| Compound | Space group | Functional | net spin moment [μB/atom] |
|---|---|---|---|
| FeCsO$_2$ | Pbcm | r2SCAN+U | 0.00 |
| Al$_{14}$ZnP$_{16}$ | I-42m | r2SCAN | 0.00 |
| TiW6Fe | R-3m | r2SCAN | 0.24 |
| Fe$_2$BaS$_4$ | Cccm | r2SCAN | 0.00 |